Calculations on a chlorine-on-carbon substitution paired with a nitrogen-on-carbon substitution in 4H-SiC (4H polytype, charge -1, spin 1/2, on the hexagonal site of C and the hexagonal site of C, about C1 symmetry, nucleus: Si with 4 C at 1.88 to 1.90 Å, 2.68 Å from the atom with the most spin) with DD-PBE0 on HSE06 geometries yield a net spin on the atom (in its Voronoi cell) of 0.060 electrons.